compound  symmetry  functional  magnetic moment [Bohr magnetons per atom]
Th$_{2}$BeO$_{5}$  Cm  HSE  0.00
PdSr$_{2}$  I4/mmm  GGA-PBE  0.00
Nb$_{3}$K$_{4}$SbO$_{12}$  Cm  r²SCAN  0.00
CoNiBeSi  R-3m  r²SCAN  0.27
CuI  Cmme  r2SCAN+D4  0.00
Zn$_{2}$GeSe$_{4}$  I$\bar{4}$2m  r2SCAN+rVV10  0.00
BiCaBr$_{2}$  R$\bar{3}$m  rev-vdW-DF2  0.00
ThCePoO$_{6}$  Cm  r²SCAN  0.00